First-principles data

According to a mean-field microkinetic model on RPBE//rev-vdW-DF2 (worse than guessing on published processes), thermal ALD of NiSi2 on Si-terminated NiSi2(111) from Ni(Me-amd)2, then SiH3N(CH3)2 (doses: 10 Pa for 2 s then 100 Pa for 10 s, with 5 s purges, Me-amd: N,N'-dimethylacetamidinate) (remark: this model missed its lab check; growth from the precursor alone may be false; the precursor already loosens a ligand as it lands; the model has no sink for the precursor's carbon, so any that stays limits growth; saturation is unsure, as dense layers rebuild the surface; no growth of NiSi2, with solid Si3N4 favoured; that may be false, as this functional puts deposition too far uphill) has a net Ni growth per cycle at 100 °C of 0.00 atoms/nm² and a net Si growth per cycle at 100 °C of 0.00 atoms/nm².
At the a mean-field microkinetic model on rev-vdW-DF2 (worse than guessing on published processes) level, the Ni₂Si thermal ALD recipe (substrate: Ni-terminated δ-Ni₂Si(100), axis convention: b < a < c, pulse order: Ni(PF₃)₄, Si₂Cl₆, H₂) (doses: 10 Pa for 2 s then 100 Pa for 10 s then 100 Pa for 10 s, with 5 s purges) (remark: this model missed its lab check; growth from the precursor alone may be false; unlimited, CVD-like growth from an endless supply of gas; not yet steady) shows a net Ni growth per cycle at 100 °C of 0.37 atoms/nm² and a net Si growth per cycle at 100 °C of 0.18 atoms/nm².
At the a mean-field microkinetic model on RPBE//rev-vdW-DF2 (worse than guessing on published processes) level, thermal ALD of NiSi on Ni/Si-terminated NiSi(111) from Ni(dmap)2, then SiH4, then H2 (doses: 10 Pa for 2 s then 100 Pa for 10 s then 100 Pa for 10 s, with 5 s purges, dmap: 1-dimethylamino-2-propoxide) (remark: this model missed its lab check; the precursor already loosens a ligand as it lands; the model has no sink for the precursor's carbon, so any that stays limits growth; saturation is unsure, as dense layers rebuild the surface; no growth of NiSi, with solid SiO2 favoured; that may be false, as this functional puts deposition too far uphill; not yet steady) shows a net Ni growth per cycle at 200 °C of 0.013 atoms/nm² and a net Si growth per cycle at 200 °C of 0.014 atoms/nm².